Calculated properties

At the DFT-LDA level, AlBNAs (11-20) in No. 160 (9.8 Å film) shows an electron affinity (EA) of 4.25 eV. At the rSCAN level, a sheet of PbTiBr6 in R3 (1 layer) shows an electron affinity (EA) of 5.44 eV. At the DFT (PBE) level, w-boron nitride (11-20) (3.8 Å film) shows an electron affinity (EA) of 4.03 eV. Experiment gives BN (cubic, F-43m) an electron affinity of -0.3 eV. According to PBE+D3(BJ), a nanosheet of HfO2 (hafnium oxide) in No. 164 (1 layer) has an electron affinity (EA) of 3.00 eV. In the lab, HfO2 (phase not stated) shows an electron affinity of 2.5 eV. At the DFT (PBE) level, the (11-20) surface plane of ZnSiN2 (zinc silicon nitride) in No. 160 (6.2 Å film) shows an electron affinity (EA) of 4.22 eV. At the DFT (PBE) level, the (010) surface of Ga2Al2P3As in Cm (7.9 Å film) shows an electron affinity (EA) of 4.17 eV. According to optB86b-vdW, ZnLi2Si3 (11-20) in No. 156 (4.1 Å film) has an electron affinity (EA) of 3.80 eV. At the PBE+D3(BJ) level, GaInS3 (0 1 0) in No. 8 (3.8 Å film) shows an electron affinity (EA) of 3.57 eV. According to DFT (PBE), Zn5S3Se2 (11-20) in No. 160 (3.9 Å film) has an electron affinity (EA) of 2.87 eV. According to DFT (PBE), the (10-11) surface of Al2S3 in R-3c (7.5 Å film) has an electron affinity (EA) of 4.15 eV. At the PBE+D3(BJ) level, a sheet of CrMn2O6 in Cmce (2 layers) shows an electron affinity (EA) of 7.20 eV. At the DFT (PBE) level, a nanosheet of ZnCaMg4Cl12 shows an electron affinity (EA) of 3.17 eV. At the rSCAN level, the (1 1 0) surface plane of Ge (germanium) (10.0 Å film, hydrogen-capped) shows an electron affinity (EA) of 3.60 eV. According to DFT-LDA, the (100) surface of GeSi3 in Fmm2 (11.7 Å film, hydrogen-capped) has an electron affinity (EA) of 3.59 eV. According to r2SCAN meta-GGA, rock-salt yttrium nitride (0 0 1) (12.3 Å film) has an electron affinity (EA) of 2.69 eV. At the r2SCAN+D3(BJ)-ATM level, the (10-10) surface of 2H-GaCuO2 in P63/mmc (7.9 Å film) shows an electron affinity (EA) of 4.04 eV.